{"formula": "RbFeF4", "sg": "P4/mmm", "xc": "r2SCAN", "net magnetization [μB per atom]": 0.0}
{"formula": "CdPbSSe", "sg": "#160", "xc": "PBEsol", "unit-cell parameter a [Å]": 4.076, "length of lattice vector c [Å]": 19.92, "D_calc [g/cm³]": 7.486, "avg. NN distance rNN [Å]": 2.815, "distance from lead to the closest atom in its first coordination shell [Å]": 2.959, "d_max from Pb to its first coordination shell [Å]": 3.008}
{"formula": "MgSiO3", "sg": "C2/m", "case": "+4.5% biaxial strain in the (001) plane", "expt.": "unstrained MgSiO3 (enstatite, Pbca): density = 3.19 g/cm³ (initial density before shock)", "xc": "PBEsol", "unit-cell parameter a [Å]": 13.09, "unit-cell parameter b [Å]": 3.033, "length of lattice vector c [Å]": 5.515, "D_calc [g/cm³]": 3.091, "avg. NN distance rNN [Å]": 1.718, "distance from magnesium to the closest atom in its first coordination shell [Å]": 1.996}
{"formula": "CdSiN2", "sg": "R3m", "xc": "MACE-MPA-0 (machine-learned potential)", "remark": "without LO-TO splitting", "ω_max(Γ) [1/cm]": 979}
{"formula": "PbSe", "sg": "#63", "expt.": "PbSe (clausthalite, Fm-3m): density = 8.1 g/cm³ (288 K)", "xc": "r²SCAN+rVV10", "D_calc [g/cm³]": 8.364, "avg. NN distance rNN [Å]": 2.808, "unit-cell parameter a [Å]": 4.277, "unit-cell parameter b [Å]": 11.99, "length of lattice vector c [Å]": 4.431, "mean Se-site bond distance (CN = 5) [Å]": 3.027}
{"formula": "CdHgSeTe", "sg": "#160", "case": "+3% biaxial strain in the (0001) plane, other dimensions held", "xc": "PBE", "wavenumber of the lowest-lying optical phonon at the Brillouin zone centre (negative if imaginary) [1/cm]": 26.13}
{"formula": "Hf4CN3", "sg": "#166", "xc": "LDA", "calculated bandgap [eV]": 0.0}
{"formula": "Ti3NiSi4", "sg": "#6", "case": "+1.5% uniaxial strain along [010]", "xc": "PBEsol", "density of states N(E) averaged over approximately EF ± 0.2 eV [states/eV per atom]": 0.475}